First-principles data

Compound; Symmetry; System; Theory; Mean atomic volume [A^3/atom]
wolframite-type scandium orthotantalate; -; under biaxial strain of -4.5% in the (001) plane; PET-MAD-S 1.6+D3(BJ) (machine-learned potential); 10.9
Mn₆IrPt; P6̄m2; under biaxial strain of +1% in the (0001) plane; PBE; 12.0
LaAuO₂; R3̄m; under an applied pressure of 10 GPa; PBEsol; 17.5
Si4CGe3; Amm2; -0.5% uniaxial strain along [010]; PBEsol; 18.2
SnSi9; I-4m2; -; PET-OMAD-S (machine-learned potential); 21.3
InGaAl2Sb4; Pm; -; PET-OMat-S (machine-learned potential); 31.7
IrPtCo₂Cu₂; P3m1; -; SevenNet-l3i5 (machine-learned potential); 12.8
CoNi3GeSi3; Pm; -; MACE-MPA-0 (machine-learned potential); 12.3
LuScSi2Se7; C2; at 8 GPa; PBEsol; 22.2
Hf₄CN₃; Pmmm; uniaxial strain ε = -2.4% along [001]; SevenNet-l3i5 (machine-learned potential); 11.8
PbSiC₂; P3m1; -; PBE; 14.4
monoclinic cobalt monogermanide; -; -; PBE; 13.4